The reaction O-H* + O-AlMeCl* → (O)2AlCl* + CH4 (later ligand exchange; following O-H* + AlMe2Cl → O-AlMeCl* + CH4; the grafted Al is bonded to one O and one OH of the surface) on hydroxylated hexagonal La₂O₃(0001) at a coverage of 10.0 OH per nm² (slab model with a 1.20 nm² lateral cell) was studied in rev-vdW-DF2//r2SCAN+rVV10 (remark: not checked against measurements; includes a rearrangement after desorption), where its energy cost of desorbing the gaseous product from the surface equals -0.46 eV.
Within ωB97M-V//r2SCAN+rVV10 with a CCSD(T) cluster correction, the etch step (*N)2(*NH)Si(NH2) + HF(g) + HF(g) → (*N)(*NH)SiF(NH2) + *NH + HF(g) (HF breaking the Si-N back bond (to *N), with a second HF as the proton's relay) on β-Si₃N₄(0001) with a NH₂ coverage of 6.0 nm⁻² and a NH coverage of 6.0 nm⁻² (periodic surface cell, 1.50 nm² in area) (remark: not checked against measurements; a better way to the gas may need less) is found to have a desorption energy of the gaseous reaction product of 0.30 eV.
Within rev-vdW-DF2//r2SCAN+rVV10, the reaction NH3(g) + C2H5* → NH2* + C2H6(g) (exchange with a surface group; the molecule's H atom bonds to the surface group's C atom, and the rest of the molecule stays on the surface) at a surface Ga atom on GaN (101̄0) surface, otherwise clean (H on an adjacent N, 1.32 nm² surface cell) (remark: not checked against measurements; includes a rearrangement after desorption) is found to have an energy cost of desorbing the gaseous product from the surface of -0.27 eV.
Within HSE06-D3(BJ)//r2SCAN+rVV10 with a CCSD(T) cluster correction, the reaction O-H* + AlMe3 → O-AlMe2* + CH4 (first ligand exchange) on Si(111), with one OH on each top Si atom (simulation box cross-sectional area: 1.15 nm2) (remark: not checked against measurements; includes a rearrangement after desorption) is found to have a ΔE for desorption of the volatile product of -0.24 eV.
Within r2SCAN+rVV10, the ligand transfer F* + MoO2Cl2 → Cl* + MoO2FCl, which hands Cl to a top Zn atom (originally bonded to 4 F and 1 O) on fluorinated wurtzite ZnO(10-10), with 11.9 F per nm² (1.34 nm² cell) (remark: not checked against measurements; includes a rearrangement after desorption; other bonds change too; the surface is metastable, as it has a lower form) is found to have a desorption energy of the gaseous reaction product of 0.07 eV.
Within RPBE//r2SCAN+rVV10, the etch step (*O)3Si(CH3) + Cl(g) → (*O)3Si(CH2•) + HCl(g) (Cl• taking H) on α-cristobalite SiO₂(101) slab terminated by 4.9 single Si–OH groups per nm² of surface (simulation box with 1.63 nm² in-plane area) (remark: not checked against measurements; the product is barely a minimum) is found to have an energy required to desorb the volatile reaction product of 0.05 eV.
Within rev-vdW-DF2//r2SCAN+rVV10, the etch step (*Ge)GeF3 + *Ge-F → *Ge + *Ge + GeF4(g) (GeF4 leaving, with a neighbour's F; once the site has reacted with 2 F2) on Ge(110) with a single fluorine atom chemisorbed on each first-layer germanium atom (simulation box with 1.36 nm² in-plane area) (remark: r2SCAN+rVV10 missed its lab check on desorption; a better way to the gas may need less; may include the relief of strain in an etched pit; other bonds change too) is found to have an energy required to desorb the volatile reaction product of -0.28 eV.
The etch step *RuO2F + *F → RuO2F2(g) (the Ru is an adatom, and takes F from the terrace) on Ru(10-10) with 1.1 F per nm² on its terrace (0.92 nm² cell) was studied in r2SCAN+rVV10 (remark: not checked against measurements; its electronic state is in doubt; r2SCAN+rVV10's magnetism here may be an artefact), where its desorption energy of the gaseous reaction product equals 6.05 eV.
The etch step (*NH)(*O)SiF2 + HF(g) + NH3(g) → (*NH)SiF3 + *OH + NH3(g) (HF breaking the Si-O back bond, with NH3 as the proton's relay; once the site has reacted with 1 HF) on amorphous Si₂N₂O surface with 1.7 NH₂/nm², 3.4 OH/nm² and 3.4 NH/nm² (at the Si initially bonded to F at 1.58 and 1.60 Å, O at 1.62 Å and N at 1.68 Å, breaking its 1.62 Å bond, 1.18 nm² cell) was studied in HSE06-D3(BJ)//r2SCAN+rVV10 (remark: not checked against measurements; a better way to the gas may need less; its edge-sharing tetrahedra may be unusually reactive; one patch of a glass that a learned potential made; one site of one small amorphous model; the surface is metastable, as it has a lower form), where its energy required to desorb the volatile reaction product equals 0.22 eV.
The reaction PH3(g) + Cl* → PH2* + HCl(g) (exchange with a surface group; the molecule's H atom bonds to the surface group's Cl atom, and the rest of the molecule stays on the surface) at a surface Ga atom on otherwise clean GaAs(001)-c(4×4)α (a neighbouring As bears H, the dimer is the middle one of its block, 1.28 nm² cell) was studied in rev-vdW-DF2//r2SCAN+rVV10 (remark: not checked against measurements; includes a rearrangement after desorption), where its energy cost of desorbing the gaseous product from the surface equals -0.12 eV.